r2SCAN meta-GGA gives a N interstitial defect complexed with an O interstitial defect in silicon (Si) (charge +1, Cs symmetry) an average distance between the defect N and its 3 neighbouring Si atoms in a supercell of 64 lattice sites sampled at a single k-point of 1.736 Å, an average distance between the defect O and its 2 neighbouring Si atoms in a supercell of 64 lattice sites sampled at a single k-point of 1.770 Å and a net spin magnetic moment of 0 μ_B.